First-principles data

nickel hexathiohypodiphosphate (space group C2/m), +3% biaxial strain in the (001) plane | PBE0 | net magnetization: 0.00 μB per atom
Hf3Zr3C4 (space group P3m1), on the lattice of Hf3Ti3C4 | r²SCAN | electronic DOS in a window of about ±0.2 eV centered on the Fermi energy: 0.198 states/eV per atom
InGaAlAs$_3$ (space group Imm2) | GGA-PBE | longest In bond length in the first coordination shell: 2.643 angstrom
ScNbNi$_2$ (space group Pm) | GGA-PBE (remark: doubtful: it includes the strain energy of another functional's geometry) | formation energy per atom: -0.28 eV atom⁻¹
NaLiSiH$_6$ (space group F$\bar{4}$3m), +1% uniaxial strain along [111], other dimensions held | HSE06@PBE | theoretical E$_g$ (direct): 2.880 eV
ordered Ba$_{0.5}$Ca$_{0.5}$HfO$_3$ (space group P4/mmm) | GGA-PBEsol (remark: doubtful) | directional harmonic mean hole mass ⟨1/m$_h$*⟩⁻¹: 1.247 m₀
magnesium tin nitride (space group P$\bar{6}$m2) | GGA-PBEsol | crystal density: 5.513 g/cm^3 | average nearest-neighbor distance: 2.134 angstrom | length of lattice vector a: 3.696 angstrom | c: 4.354 angstrom | average nearest-neighbor distance at the 5-coordinate Sn site: 2.151 angstrom
ordered Hf$_{0.5}$Ti$_{0.5}$O$_2$ (space group Pmmm), -3.6% uniaxial strain along [100], other dimensions held | r²SCAN | average nearest-neighbor distance: 1.973 angstrom | shortest Ti–X distance (X in the first shell): 1.948 angstrom | longest Ti bond length in the first coordination shell: 2.033 angstrom
ordered PtZr$_{0.5}$Ti$_{0.5}$S$_4$, two-dimensional structure, on the lattice of Hf2ZrTiS8 | GGA-PBE | directional harmonic mean hole mass ⟨1/m$_h$*⟩⁻¹: 0.337 m₀
MoAl12 (space group Im-3) | GGA-PBEsol | electronic DOS in a window of about ±0.4 eV centered on the Fermi energy: 0.321 states/eV per atom
VInS2Se2 (space group No. 8), +1.5% uniaxial strain parallel to [001] | PBE+D3(BJ) | longest S bond length in the first coordination shell: 2.705 angstrom | avg. transverse strain ε$_T$: -0.312 %
ordered AlSe$_{0.75}$S$_{0.25}$ (space group P3m1), -1.5% biaxial strain in the (0001) plane | PBEsol+D3 | strain energy: 4.083 meV/atom | mean in-plane normal stress in the tension-positive convention: -1.899 GPa